DFT results

Compound & Space group & Case & Method & Remark & Result \\
\hline
TeSe & F-43m & - & r²SCAN-L & - & formation energy 0.53 eV/atom \\
Nb$_4$InSnC$_2$ & P$\bar{6}$m2, hexagonal & - & HSE06 & without LO-TO splitting & highest zone-center phonon 652 cm-1 \\
Ba$_8$Sn$_3$GeP$_8$ & P1, triclinic & -2.4% (001) biaxial strain & GGA-PBEsol & - & hole mass (harmonic mean over directions) 0.492 m_e; energy relative to the unstrained cell 9.424 meV/atom; mean in-plane stress, positive in tension -2.128 GPa \\
Cd$_4$MnPd$_5$ & P4/mmm, tetragonal & (110)-layered antiferromagnetic order & HSE06 & - & magnetic moment 0.00 μB/atom \\
RaNiCl6 & R-3m & on the lattice of RaPdCl6 & r²SCAN & - & bulk modulus 19 GPa \\
CuZnS$_2$O$_8$ & C2/m, monoclinic & - & HISS & - & magnetic moment 0.08 μB/atom \\
MgMnSTe & P4/mmm, tetragonal & - & HSE06 & not the ground state; doubtful: it includes the strain energy of another functional's geometry & formation energy -0.92 eV/atom \\
KSrBi & P4/nmm, tetragonal & - & LDA & - & median energy of the optical transitions 2.713 eV \\
MgHgGe$_2$P$_4$ & I$\bar{4}$, tetragonal & -2.4% [001] uniaxial strain & HSE06 & - & calculated band gap 1.83 eV \\
TaIrGe & P$\bar{4}$2m, tetragonal & - & GGA-PBEsol & - & elastic constant C33 275.2 GPa; elastic constant C44 76.39 GPa; Poisson's ratio (Hill average) 0.337; longitudinal speed of sound in a polycrystal 4.649 km/s; transverse speed of sound in a polycrystal 2.307 km/s; elastic Debye temperature 293.9 K \\
NbMo$_3$Se$_6$Te$_2$ & P3m1, trigonal & biaxially strained by +1.6% in the (0001) plane, cell otherwise fixed & HSE06+D3(BJ) & - & calculated band gap 0.00 eV \\
Mn$_4$Al & I4/m, tetragonal & - & AM05 & doubtful: it includes the strain energy of another functional's geometry & formation energy -0.12 eV/atom \\
Mg8SeTe7 & Pmm2 & - & LDA & - & calculated smallest direct gap 1.993 eV \\
Mg$_3$Nb$_6$O$_{11}$ & P$\bar{3}$m1, trigonal & - & GW (G0W0@r²SCAN) & - & calculated smallest direct gap 1.698 eV \\
Cd$_4$SSe$_2$Te & P4/mmm, tetragonal & - & GGA-PBEsol & without LO-TO splitting & highest zone-center phonon 255 cm-1 \\
LaIr$_2$Zn$_2$ & I4/mmm, tetragonal & shear strain of +5.4% between the [100] and [001] directions & HSE06 & - & density of states within about 0.2 eV of the Fermi level 0.316 states/eV per atom; energy relative to the unstrained cell 3.782 meV/atom; shear stress 1.142 GPa \\